Simulation summary

| formula | symmetry | theory | result |
|---|---|---|---|
| Sc2TlI6 | C2/m, monoclinic | r2SCAN+rVV10 | avg. Bader charge (Tl) 0.62 e; avg. Bader charge (Sc) 1.67 e; avg. Bader charge (I) -0.66 e |
| NpYRb2Se4 | P2/m, monoclinic | r2SCAN+rVV10 | avg. Bader charge (Rb) 0.79 e; avg. Bader charge (Y) 1.98 e; avg. Bader charge (Np) 1.80 e; avg. Bader charge (Se) -1.34 e |
| Mg3NiPd12 | P4/mmm | r²SCAN | avg. Bader charge (Mg) 1.62 e; avg. Bader charge (Ni) 0.38 e; avg. Bader charge (Pd) -0.44 e |
| In3FeLa3Ge2 | P-62m, hexagonal | r²SCAN | avg. Bader charge (La) 1.37 e; avg. Bader charge (Fe) -0.43 e; avg. Bader charge (In) -0.30 e; avg. Bader charge (Ge) -1.38 e |
| ScAgP2O7 | C2, monoclinic | r²SCAN | avg. Bader charge (Ag) 0.74 e; avg. Bader charge (Sc) 2.23 e; avg. Bader charge (P) 3.89 e; avg. Bader charge (O) -1.54 e |
| NdCo2B2 | P21/c | r²SCAN | avg. Bader charge (Nd) 1.59 e; avg. Bader charge (Co) -0.24 e; avg. Bader charge (B) -0.55 e |
| Pt3Au5 | P2/m | r²SCAN | avg. Bader charge (Pt) -0.08 e; avg. Bader charge (Au) 0.05 e |
| RbFeCl3·2H2O | Pcca, orthorhombic | r2SCAN+U | avg. Bader charge (Rb) 0.89 e; avg. Bader charge (Fe) 1.44 e; avg. Bader charge (O) -1.25 e; avg. Bader charge (H) 0.62 e; avg. Bader charge (Cl) -0.76 e |
| Mo2Sr2O5N | Pmmm, orthorhombic | r2SCAN+U | avg. Bader charge (Sr) 1.63 e; avg. Bader charge (Mo) 2.38 e; avg. Bader charge (O) -1.30 e; avg. Bader charge (N) -1.49 e |
| Gd2GaGe | Amm2 | r²SCAN | avg. Bader charge (Gd) 1.35 e; avg. Bader charge (Ga) -1.15 e; avg. Bader charge (Ge) -1.56 e |
| GaPt6La2Si | Pmmn, orthorhombic | r²SCAN | avg. Bader charge (La) 1.76 e; avg. Bader charge (Pt) -0.90 e; avg. Bader charge (Ga) 0.57 e; avg. Bader charge (Si) 1.31 e |
| La3SrBa4Te8 | R-3m, rhombohedral | r2SCAN+rVV10 | avg. Bader charge (Ba) 1.31 e; avg. Bader charge (Sr) 1.45 e; avg. Bader charge (La) 1.62 e; avg. Bader charge (Te) -1.44 e |